First-principles data

Compound, Space group, Theory, Real part of the dielectric function at 633 nm, Imaginary permittivity ε″ at 633 nm
intermetallic AgAu₁₂Al₆, R-3, r2SCAN, -15, 18
Ni2AlSi, P63/mmc, r2SCAN, 3.2, 17